Simulation summary

We ran WC on cubic AsNiSc (space group F$\bar{4}$3m, no. 216) and found that its mean electron mass is 1.04 m_e.